Si3C5 [P-43m] by DFT-PBEsol (remark: doubtful) -> alloy formation energy referenced to the Fd-3m phases of silicon and carbon 151.8 meV atom⁻¹
cubic Si5C3 [P-43m] by DFT (LDA) -> alloy formation energy referenced to the Fd-3m phases of silicon and carbon 157.4 meV atom⁻¹
SiC3 [P-4m2] by GFN1-xTB (tight binding) (remark: doubtful: the cell and its end members may not have kept one structure) -> alloy formation energy referenced to the Fd-3m phases of silicon and carbon 585.3 meV atom⁻¹